Computed values

With HSE06 with spin–orbit coupling, we obtain for p-type conduction in cubic Ga8SbAs7 [F-43m] a Seebeck coefficient at 600 K (doping 1e+18 per cm³) of 524 μV/K, a Seebeck coefficient at 600 K (doping 1e+19 per cm³) of 329 μV/K, a Seebeck coefficient at 600 K (doping 1e+20 per cm³) of 158 μV/K and a Seebeck coefficient at 600 K (doping 1e+21 per cm³) of 64 μV/K. With r2SCAN with spin–orbit coupling, we obtain for electrons in AuS [C2/m] (remark: The undoped crystal's own electrons and holes change the coefficient by 10 μV/K or more up to 10¹⁸ per cm³ at 600 K and up to 10¹⁹ at 900 K, and the second set's often at heavier doping and lower temperature too. Those values hang on the gap, and on giving electrons and holes the same relaxation time. r2SCAN usually makes a gap too narrow. HSE06 gives these bands a gap of 1.00 eV) a Seebeck coefficient at 600 K (doping 1e+18 per cm³) of -481 μV/K, a Seebeck coefficient at 600 K (doping 1e+19 per cm³) of -381 μV/K, a Seebeck coefficient at 600 K (doping 1e+20 per cm³) of -192 μV/K and a Seebeck coefficient at 600 K (doping 1e+21 per cm³) of -56 μV/K. With r2SCAN with spin–orbit coupling, we obtain for conduction electrons in monoclinic RbVO2(SO4)·3H2O [P21] (remark: The electrons are so heavy that they may hop rather than move in bands, which the calculation assumes) a Seebeck coefficient at 600 K (doping 1e+18 per cm³) of -794 μV/K, a Seebeck coefficient at 600 K (doping 1e+19 per cm³) of -595 μV/K, a Seebeck coefficient at 600 K (doping 1e+20 per cm³) of -396 μV/K and a Seebeck coefficient at 600 K (doping 1e+21 per cm³) of -192 μV/K. Calculations on p-type conduction in orthorhombic SnLaBa2S5 [Cmc21] with HSE06 with spin–orbit coupling yield a Seebeck coefficient at 600 K (doping 1e+18 per cm³) of 3 μV/K, a Seebeck coefficient at 600 K (doping 1e+19 per cm³) of 3 μV/K, a Seebeck coefficient at 600 K (doping 1e+20 per cm³) of 2 μV/K and a Seebeck coefficient at 600 K (doping 1e+21 per cm³) of -4 μV/K. With r2SCAN with spin–orbit coupling, we obtain for holes in TmRh3C [Pm-3m] (remark: The undoped crystal's own electrons and holes change the coefficient by 10 μV/K or more up to 10²⁰ per cm³ at 300 K, up to 10²¹ at 600 K and up to 10²¹ at 900 K, and the second set's often at heavier doping and lower temperature too. Those values, of which some even have their sign reversed, hang on the overlap, and on giving electrons and holes the same relaxation time. r2SCAN can close a real gap. In the DFT code and without spin-orbit coupling, HSE06 gives these bands no gap) a Seebeck coefficient at 600 K (doping 1e+18 per cm³) of -8 μV/K, a Seebeck coefficient at 600 K (doping 1e+19 per cm³) of -8 μV/K, a Seebeck coefficient at 600 K (doping 1e+20 per cm³) of -4 μV/K and a Seebeck coefficient at 600 K (doping 1e+21 per cm³) of 48 μV/K. Calculations on conduction electrons in tetragonal ZnHgS2 [I-42d] with r2SCAN with spin–orbit coupling yield a Seebeck coefficient at 600 K (doping 1e+18 per cm³) of -318 μV/K, a Seebeck coefficient at 600 K (doping 1e+19 per cm³) of -144 μV/K and a Seebeck coefficient at 600 K (doping 1e+20 per cm³) of -47 μV/K. Calculations on holes in Y2ZnS4 [Fd-3m] with HSE06 with spin–orbit coupling yield a Seebeck coefficient at 600 K (doping 1e+18 per cm³) of 663 μV/K, a Seebeck coefficient at 600 K (doping 1e+19 per cm³) of 465 μV/K, a Seebeck coefficient at 600 K (doping 1e+20 per cm³) of 274 μV/K and a Seebeck coefficient at 600 K (doping 1e+21 per cm³) of 116 μV/K. Calculations on p-type conduction in alpha-platinum dioxide [P-3m1] with r2SCAN with spin–orbit coupling yield a Seebeck coefficient at 600 K (doping 1e+18 per cm³) of 820 μV/K, a Seebeck coefficient at 600 K (doping 1e+19 per cm³) of 622 μV/K, a Seebeck coefficient at 600 K (doping 1e+20 per cm³) of 423 μV/K and a Seebeck coefficient at 600 K (doping 1e+21 per cm³) of 226 μV/K. With r2SCAN with spin–orbit coupling, we obtain for p-type conduction in orthorhombic Li5NBr2 [Immm] (remark: The holes are so heavy that they may hop rather than move in bands, which the calculation assumes) a Seebeck coefficient at 600 K (doping 1e+18 per cm³) of 857 μV/K, a Seebeck coefficient at 600 K (doping 1e+19 per cm³) of 659 μV/K, a Seebeck coefficient at 600 K (doping 1e+20 per cm³) of 460 μV/K and a Seebeck coefficient at 600 K (doping 1e+21 per cm³) of 262 μV/K. With r2SCAN with spin–orbit coupling, we obtain for holes in PdSnS3 [C2/m] (remark: The undoped crystal's own electrons and holes change the coefficient by 10 μV/K or more up to 10¹⁸ per cm³ at 900 K, and the second set's often at heavier doping and lower temperature too. Those values hang on the gap, and on giving electrons and holes the same relaxation time. r2SCAN usually makes a gap too narrow. HSE06 gives these bands a gap of 1.97 eV) a Seebeck coefficient at 600 K (doping 1e+18 per cm³) of 620 μV/K, a Seebeck coefficient at 600 K (doping 1e+19 per cm³) of 422 μV/K, a Seebeck coefficient at 600 K (doping 1e+20 per cm³) of 230 μV/K and a Seebeck coefficient at 600 K (doping 1e+21 per cm³) of 89 μV/K. Calculations on electrons in RhTaO4 [I41md] with r2SCAN with spin–orbit coupling (remark: The undoped crystal's own electrons and holes change the coefficient by 10 μV/K or more up to 10¹⁸ per cm³ at 900 K, and the second set's often at heavier doping and lower temperature too. Those values hang on the gap, and on giving electrons and holes the same relaxation time. r2SCAN usually makes a gap too narrow. HSE06 gives these bands a gap of 2.72 eV) yield a Seebeck coefficient at 600 K (doping 1e+18 per cm³) of -741 μV/K, a Seebeck coefficient at 600 K (doping 1e+19 per cm³) of -542 μV/K, a Seebeck coefficient at 600 K (doping 1e+20 per cm³) of -345 μV/K and a Seebeck coefficient at 600 K (doping 1e+21 per cm³) of -158 μV/K. Calculations on p-type conduction in orthorhombic lanthanum dititanate [Cmc21] with HSE06 with spin–orbit coupling yield a Seebeck coefficient at 600 K (doping 1e+18 per cm³) of 771 μV/K, a Seebeck coefficient at 600 K (doping 1e+19 per cm³) of 573 μV/K, a Seebeck coefficient at 600 K (doping 1e+20 per cm³) of 375 μV/K and a Seebeck coefficient at 600 K (doping 1e+21 per cm³) of 182 μV/K. Calculations on holes in Cu3AuS2 [P1] with HSE06 with spin–orbit coupling yield a Seebeck coefficient at 600 K (doping 1e+18 per cm³) of 518 μV/K, a Seebeck coefficient at 600 K (doping 1e+19 per cm³) of 322 μV/K, a Seebeck coefficient at 600 K (doping 1e+20 per cm³) of 145 μV/K and a Seebeck coefficient at 600 K (doping 1e+21 per cm³) of 63 μV/K. With HSE06 with spin–orbit coupling, we obtain for p-type conduction in monoclinic Ag3SiP7 [P21/m] a Seebeck coefficient at 600 K (doping 1e+18 per cm³) of 589 μV/K, a Seebeck coefficient at 600 K (doping 1e+19 per cm³) of 392 μV/K, a Seebeck coefficient at 600 K (doping 1e+20 per cm³) of 203 μV/K and a Seebeck coefficient at 600 K (doping 1e+21 per cm³) of 72 μV/K. With r2SCAN with spin–orbit coupling, we obtain for p-type conduction in cubic aluminum phosphide a Seebeck coefficient at 600 K (doping 1e+18 per cm³) of 688 μV/K, a Seebeck coefficient at 600 K (doping 1e+19 per cm³) of 490 μV/K, a Seebeck coefficient at 600 K (doping 1e+20 per cm³) of 295 μV/K and a Seebeck coefficient at 600 K (doping 1e+21 per cm³) of 119 μV/K. With HSE06 with spin–orbit coupling, we obtain for conduction electrons in hexagonal Al2AuCuO4 [P-6m2] a Seebeck coefficient at 600 K (doping 1e+18 per cm³) of -577 μV/K, a Seebeck coefficient at 600 K (doping 1e+19 per cm³) of -380 μV/K, a Seebeck coefficient at 600 K (doping 1e+20 per cm³) of -195 μV/K and a Seebeck coefficient at 600 K (doping 1e+21 per cm³) of -90 μV/K.